Simulation summary

Crystal; System; Theory; Remark; Result
AlSb (F-43m) with C on 6.25% of the Sb sites (1.1×10²¹ cm⁻³); periodic array of neutral dopants, at the undoped r2SCAN+rVV10 lattice, no spin-orbit coupling; r²SCAN; not checked against measurements; Fermi level below the valence band edge (undoped host with as many holes in jellium) 0.271 eV
ZnTe (F-43m) with As on 3.12% of the Te sites (5.6×10²⁰ cm⁻³); periodic array of neutral dopants, at the undoped r2SCAN+rVV10 lattice, no spin-orbit coupling; TASK on r²SCAN geometries; not checked against measurements; "Fermi level below the valence band edge (undoped host with as many holes in rigid bands) 0.164 eV; density of states at the Fermi level (undoped host with as many holes in rigid bands) 5.1e+21 per eV per cm³"
F-43m phase of ZnSe with As-for-Se substitution at 6.25% of the Se positions (doping level 1.4×10²¹ cm⁻³); periodic array of neutral dopants, at the undoped r2SCAN lattice, no spin-orbit coupling; LAK on r²SCAN geometries; not checked against measurements; Fermi level below the valence band edge (undoped host with as many holes in jellium) 0.219 eV
Si (Fd-3m) doped with 1.56 at.% substitutional Be (7.7×10²⁰ cm⁻³); periodic array of neutral dopants, at the undoped r2SCAN lattice, no spin-orbit coupling; HSE06 on r²SCAN geometries; not checked against measurements; "Fermi level below the valence band edge 0.355 eV; Fermi level below the conduction band edge 1.331 eV"
γ-InSe (R3m) with Cd on 3.12% of the In sites (5.3×10²⁰ cm⁻³); bulk layered crystal, periodic array of neutral dopants, site beside 3 Se and 1 In (in its layer's lower half, along z), at the undoped r2SCAN+rVV10 lattice, site symmetry 3m, no spin-orbit coupling; LAK on r²SCAN+rVV10 geometries; "not checked against measurements; another form is close in energy, and other methods may prefer it"; "Fermi level below the valence band edge 0.287 eV; Fermi level below the conduction band edge 1.413 eV"